## monoclinic NiV2S4 (space group C2/m)
HISS results
remark: doubtful: a missing or small moment may come from starting with too little spin, or none
volume: 15.2 Å3/atom

## tetragonal Nb3Si2 (space group P4/mbm)
LAK results
computed bandgap: 0.00 eV

## cubic IrS2 (space group Pa-3)
LDA+SOC results
mean density of states in a window of roughly ±0.4 eV centred on EF: 0.680 states/eV per atom

## PtN2 (space group Pa-3), -0.8% biaxial strain in the (001) plane
DFT (PBEsol) results
remark: doubtful
conduction-band effective mass: 0.56 m0

## tetragonal Cd5OTe4 (space group I-4m2)
DFT (r2SCAN) results
volume: 30.2 Å3/atom

## monoclinic Nb2Mo5 (space group C2/m)
hybrid DFT (HSE06) results
volume: 16.0 Å3/atom

## rhombohedral NiPtO3 (space group R-3)
MACE-MPA-0 (machine-learned potential) results
bulk modulus B0: 196 GPa

## In3Al3P2Sb3As (space group P1)
DFT (PBEsol) results
ΔHf: -0.18 eV atom⁻¹

## Sb6MoO12 (space group R-3)
hybrid DFT (HSE06) results
computed bandgap: 3.12 eV

## tetragonal Sc5Ag4Sn (space group P4/mmm), on the lattice of Sc5Ag4Al
OFR2 results
remark: doubtful: the average over energy may be far from the value at the Fermi level itself, and can even change the other way
mean density of states in a window of roughly ±0.2 eV centred on EF: 0.811 states/eV per atom

## tetragonal CrCu5 (space group P4/mmm)
DFT (r2SCAN) results
remark: not the ground state; doubtful
ΔHf: 0.18 eV atom⁻¹

## Ag15P4S16Cl3 (space group I-43d), -1.5% biaxial strain in the (110) plane
r²SCANh results
remark: doubtful: the k-points may have missed a band edge, or a crossing of bands
computed bandgap: 2.51 eV

## orthorhombic Mn2B3 (space group Cmcm), spins alternating (001) planes
hybrid DFT (HSE06) results
total magnetic moment per atom: 0.00 μ_B/atom

## Rh5Mn (space group P-3m1)
hybrid DFT (HSE06) results
mean density of states in a window of roughly ±0.2 eV centred on EF: 0.727 states/eV per atom
near-EF spin polarization: 15.15 %
largest local spin magnetic moment μ_spin: 4.197 Bohr magnetons

## rhombohedral Hf5Ga2Si3 (space group R-3m)
MACE-MPA-0 (machine-learned potential) results
stiffness matrix element C44: 85.70 GPa
polycrystalline Poisson's ratio ν (Hill average): 0.331
speed of sound (longitudinal, polycrystalline): 4.015 km s⁻¹
transverse acoustic velocity vT in polycrystalline form: 2.017 km s⁻¹
elastic-constant Debye temperature TD: 248.5 K

## tetragonal Ca2Au4GaGe3 (space group P-4m2), +1% uniaxial strain along [001]
DFT (PBEsol) results
volume: 20.2 Å3/atom

## GeBiTe3 (space group R-3)
r²SCAN+D3(BJ) results
conduction-band effective mass: 0.12 m0

## trigonal Mo2VSe2Te4 (space group P3m1)
DFT (LDA) results
largest local spin magnetic moment μ_spin: 0.757 Bohr magnetons

## L10 FePt (space group P4/mmm)
WC results
μ_orb of the most magnetic element: 0.080 Bohr magnetons

## orthorhombic Ca2Cu (space group Pnma)
DFT (PBEsol) results
ΔHf: -0.03 eV atom⁻¹

## rhombohedral La2PbTiO6 (space group R3)
r²SCANh results
computed bandgap: 3.54 eV

## CaBAsO5 (space group P3121)
DFT (PBEsol) results
remark: doubtful
reciprocal of the direction-averaged inverse hole effective mass: 1.467 m0

## Ti2Ru3Ni2Al3 (space group P4mm)
DFT (r2SCAN) results
mean density of states in a window of roughly ±0.2 eV centred on EF: 0.310 states/eV per atom

## tetragonal Fe3CoPd2Ni6 (space group P4mm)
DFT (PBEsol) results
mean density of states in a window of roughly ±0.4 eV centred on EF: 0.846 states/eV per atom
near-EF spin polarization: -57.29 %
largest local spin magnetic moment μ_spin: 2.976 Bohr magnetons

## MgCd (space group Pmma)
DFT (LDA) results
transverse acoustic velocity vT in polycrystalline form: 2.279 km s⁻¹
elastic-constant Debye temperature TD: 282.9 K

## tetragonal K3Na2AuO2Te (space group P-4m2)
RS-DDH+SOC results
computed bandgap: 3.46 eV

## rhombohedral MgHgMn2Te4 (space group R3m)
DFT (r2SCAN) results
remark: not the ground state
volume: 33.4 Å3/atom

## rhombohedral FeMn (space group R-3m)
DFT (PBEsol) results
remark: not the ground state; doubtful
ΔHf: 0.02 eV atom⁻¹

## trigonal PbAg2C2O6 (space group P-3)
hybrid DFT (HSE06) results
computed bandgap: 4.34 eV

## rhombohedral TiAg (space group R-3m)
PBEsol+SOC results
computed bandgap: 0.00 eV

## CuCoS2 (space group P63/mmc)
hybrid DFT (HSE06) results
computed bandgap: 1.23 eV

## orthorhombic HfZrTi6N8 (space group Fmmm), +4.5% shear strain between [100] and [010]
DFT (r2SCAN) results
mean density of states in a window of roughly ±0.4 eV centred on EF: 0.396 states/eV per atom
strain-induced change in total energy: 10.54 meV per atom
shearing stress (τ): 7.379 GPa